r2SCAN meta-GGA run on Ga4V2Sc (space group I4/mmm), neutral antisite Ga on the vanadium sublattice, 28 atoms per supercell (remark: doubtful: the cells may be in different spin or electronic states, so their differences needn't come from the stated change) finished: electronic density of states near the Fermi level (within about 0.4 eV) = 0.412 states/eV per atom, spin polarization near the Fermi level = -11.61 %, total spin moment ms of the cell = 1.195 Bohr magnetons, largest atomic spin magnetic moment = 1.487 Bohr magnetons
HSE06 hybrid DFT run on famatinite-type Cu3AsSe4, As-site Mg, 1-in-4 replacement finished: electronic density of states near the Fermi level (within about 0.4 eV) = 0.297 states/eV per atom
BLYP run on Pt4La3Ge2 (space group C2/m), neutral La vacancy (site 1 of 2), 27 atoms per supercell (remark: doubtful: the cell's symmetry or starting geometry may have kept it from a lower structure) finished: electronic density of states near the Fermi level (within about 0.4 eV) = 0.659 states/eV per atom
DFT (PBEsol) run on Ta2RuAl3 (space group P63/mmc), neutral Ru vacancy, 36-atom cell finished: electronic density of states near the Fermi level (within about 0.4 eV) = 0.648 states/eV per atom
vdW-DF2 run on LaIrPdAs2 (space group P4/nmm), Zr substituting for La, 1 in 8 finished: electronic density of states near the Fermi level (within about 0.4 eV) = 0.441 states/eV per atom
r2SCAN meta-GGA run on La2Sc3 (space group R-3m) finished: electronic density of states near the Fermi level (within about 0.4 eV) = 1.321 states/eV per atom
TASK run on In2Al (space group C2/c), Cd substituting for Al, 1 in 8 (remark: doubtful) finished: electronic density of states near the Fermi level (within about 0.4 eV) = 0.361 states/eV per atom
r2SCAN meta-GGA run on Pd2MgCaSi2 (space group P-3m1), Pd-site Au, 1-in-18 replacement finished: electronic density of states near the Fermi level (within about 0.4 eV) = 0.389 states/eV per atom
vdW-DF-C09 run on Li5ZnCu (space group C2) finished: electronic density of states near the Fermi level (within about 0.4 eV) = 0.372 states/eV per atom
DFT (PBEsol) run on Ni7GeSb2P2 (space group I4/mmm) (remark: doubtful: it relaxed to a cell whose proportions differ from the given one's by over 8%) finished: electronic density of states near the Fermi level (within about 0.4 eV) = 0.433 states/eV per atom
HSE06 hybrid DFT run on Bi2TiHf3P2 (space group P3m1), P-site O (next to 3 Hf and 3 Ti), doped with 12.5% oxygen finished: electronic density of states near the Fermi level (within about 0.4 eV) = 0.286 states/eV per atom
optPBE-vdW run on CaCuO2 (space group P4/mmm), F substituting for O, 1 in 16 finished: electronic density of states near the Fermi level (within about 0.4 eV) = 0.165 states/eV per atom
r2SCAN+SOC run on InCa5Si2 (space group Fmmm), neutral Si self-interstitial, 32 atoms per supercell finished: electronic density of states near the Fermi level (within about 0.4 eV) = 0.505 states/eV per atom
OFR2 run on L1₂-ordered AgPt3 finished: electronic density of states near the Fermi level (within about 0.4 eV) = 0.889 states/eV per atom
PBEsol+U run on infinite-layer SrCuO2 (space group P4/mmm), Mo substituting for Sr, 1 in 8 (remark: doubtful: the run may have ended in a false, metastable or unconverged electronic or spin state) finished: electronic density of states near the Fermi level (within about 0.4 eV) = 0.182 states/eV per atom, spin polarization near the Fermi level = -15.81 %, total spin moment ms of the cell = 0.250 Bohr magnetons, largest atomic spin magnetic moment = 0.270 Bohr magnetons
DFT (PBEsol) run on CoRh2Cr (space group I4/mmm), neutral C interstitial defect, 32 atoms per supercell (remark: doubtful) finished: electronic density of states near the Fermi level (within about 0.4 eV) = 1.179 states/eV per atom, spin polarization near the Fermi level = -22.00 %, total spin moment ms of the cell = 6.28 Bohr magnetons, largest atomic spin magnetic moment = 1.358 Bohr magnetons
DFT-LDA run on BiCu6O8 (space group Fm-3m), neutral O vacancy, 30 atoms per supercell finished: electronic density of states near the Fermi level (within about 0.4 eV) = 0.540 states/eV per atom
DFT (PBEsol) run on V8Ta3Ti (space group P3m1), neutral vanadium vacancy (site 2 of 4), 36 atoms per supercell finished: electronic density of states near the Fermi level (within about 0.4 eV) = 1.187 states/eV per atom
DFT (PBEsol) run on Ti3Si (space group Pm-3n), neutral O interstitial defect, 32 atoms per supercell finished: electronic density of states near the Fermi level (within about 0.4 eV) = 1.262 states/eV per atom
r2SCAN+rVV10 run on Rh2IrHf (space group P4/mmm), Rh-site Ag, 1-in-16 replacement finished: electronic density of states near the Fermi level (within about 0.4 eV) = 0.763 states/eV per atom
AM05 run on AuMn2Zr3 (space group P4/mmm), neutral antisite Mn on the Zr sublattice (13-fold site), 24 atoms per supercell finished: electronic density of states near the Fermi level (within about 0.4 eV) = 1.153 states/eV per atom, spin polarization near the Fermi level = -24.26 %, total spin moment ms of the cell = 16.13 Bohr magnetons, largest atomic spin magnetic moment = 3.611 Bohr magnetons
mBEEF run on Al9CuAgTi (space group P4mm) finished: electronic density of states near the Fermi level (within about 0.4 eV) = 0.411 states/eV per atom
mBEEF run on Ta3MoGa2C2 (space group P3m1), Ge substituting for Ga (next to 6 Ga and 6 Ta), 1 in 8 finished: electronic density of states near the Fermi level (within about 0.4 eV) = 0.414 states/eV per atom
HSE06 hybrid DFT run on paolovite (SnPd2), Sn-site Al, 1-in-8 replacement finished: electronic density of states near the Fermi level (within about 0.4 eV) = 0.254 states/eV per atom
vdW-DF2 run on ZrScSi (space group P4/nmm), neutral Zr vacancy, 24 atoms per supercell finished: electronic density of states near the Fermi level (within about 0.4 eV) = 0.940 states/eV per atom
mBEEF run on Au3PtZr2 (space group P4mm), Zr-site Mo (next to 6 Au and 4 Pt), 1-in-8 replacement finished: electronic density of states near the Fermi level (within about 0.4 eV) = 0.408 states/eV per atom, spin polarization near the Fermi level = 9.73 %, total spin moment ms of the cell = 1.159 Bohr magnetons, largest atomic spin magnetic moment = 1.227 Bohr magnetons
HSE06 hybrid DFT run on Ru2MgGe2 (space group P4/mbm), neutral antisite Ru on the Mg sublattice, 30 atoms per supercell finished: electronic density of states near the Fermi level (within about 0.4 eV) = 0.327 states/eV per atom
r2SCAN-L run on InY4S2 (space group P2_1/m) finished: electronic density of states near the Fermi level (within about 0.4 eV) = 0.623 states/eV per atom
r2SCAN+D3(BJ) run on Zr5P2Se4 (space group C2/m) finished: electronic density of states near the Fermi level (within about 0.4 eV) = 0.326 states/eV per atom
BLYP run on PtAgCuAl3 (space group Pmm2), Zn substituting for Cu, 1 in 4 finished: electronic density of states near the Fermi level (within about 0.4 eV) = 0.390 states/eV per atom
HSE06 hybrid DFT run on WPt3 (space group Pmmn), neutral Pt vacancy (site 2 of 2), 32-atom cell finished: electronic density of states near the Fermi level (within about 0.4 eV) = 0.435 states/eV per atom
optPBE-vdW run on SnCdGePAs (space group P1), As-site S, 1-in-7 replacement finished: electronic density of states near the Fermi level (within about 0.4 eV) = 0.146 states/eV per atom